DFT results

Crystal, Symmetry, Case, Functional, Remark, Result
diamond cubic Si, Fd-3m, "interstitial Nb, net spin 3 μB at charge +2 and 2 μB at charge +1", r²SCAN, such values missed their lab check, "relaxation energy (charge +2, from the geometry of charge +1) 0.06 eV; Huang Rhys factor (charge +2, from the geometry of charge +1) 2.3; effective phonon energy (charge +2, along the +2/+1 configuration coordinate) 28 meV; relaxation energy (charge +1, from the geometry of charge +2) 0.06 eV; Huang Rhys factor (charge +1, from the geometry of charge +2) 2.3; effective phonon energy (charge +1, along the +2/+1 configuration coordinate) 29 meV"
the reaction SiH2I2* → SiH2I* + I* on Si-terminated TiSi(210) (axes b < c < a), -, -, optB88-vdW//rev-vdW-DF2, not checked against measurements, reaction energy (each species adsorbed separately) -0.36 eV